Calculated properties

formula	symmetry	system	theory	d_min(Ga–Ga) [Å]
Ir₆Cu₆Al₁₁Ga	#1	middle pair	DFT (r2SCAN)	4.227